Simulation summary

| formula | case | theory | remark | deviation of the cation interplanar spacing d_1,2 from its bulk value (planes indexed from the surface with positive polarization charge) [%] | deviation of the cation interplanar spacing d_2,3 from its bulk value (planes indexed from the surface with positive polarization charge) [%] | deviation of the cation interplanar spacing d_3,4 from its bulk value (planes indexed from the surface with positive polarization charge) [%] |
|---|---|---|---|---|---|---|
| a free-standing (101) film of 4 cation layers cut from polar orthorhombic (Pca21) ZrO2 | polar axis c, 1×2 cell, with 1 × (O²⁻ added on the positive face and O²⁻ taken off on the negative face) per 74 Å² cell | r2SCAN+rVV10 | not checked against measurements; it may have no barrier to the lower form; only metastable | -9.6 | 3.3 | -7.4 |